hexagonal GaN, Mg(Ga)-As(N) complex, charge 0, spin 1/2, about C3v symmetry, nucleus: Ga with 3 N at 1.92 to 1.94 Å and 1 As at 2.29 Å, 2.29 Å from the atom with the most spin, mean of 3 alike by HSE06 hybrid DFT (remark: the isotropic part lacks core polarization) → principal value of A(⁶⁹Ga) closest to zero -28.2 MHz, middle principal value of A(⁶⁹Ga) by magnitude -42.5 MHz, ⁶⁹Ga A-tensor eigenvalue of largest magnitude -43.3 MHz
β-Ga₂O₃ (space group C2/m, no. 12), Li(Ga), charge 0, spin 1, on the Ga site with 4 O at a mean 1.84 Å, about C1 symmetry, nucleus: Ga with 4 O at 1.82 to 1.89 Å, 3.54 Å from the atom with the most spin by HSE06 hybrid DFT (remark: the isotropic part lacks core polarization) → principal value of A(⁶⁹Ga) closest to zero -38.9 MHz, middle principal value of A(⁶⁹Ga) by magnitude -40.4 MHz, ⁶⁹Ga A-tensor eigenvalue of largest magnitude -41.3 MHz
zinc-blende GaAs (space group F-43m), Zr on Ga's site, charge 0, spin 1/2, about D2 symmetry, nucleus: Ga with 4 As at 2.44 to 2.45 Å, 8.04 Å from the atom with the most spin, mean of 4 alike by HSE06 hybrid DFT (remark: the isotropic part lacks core polarization) → principal value of A(⁶⁹Ga) closest to zero 5.42 MHz, middle principal value of A(⁶⁹Ga) by magnitude 5.48 MHz, ⁶⁹Ga A-tensor eigenvalue of largest magnitude 6.14 MHz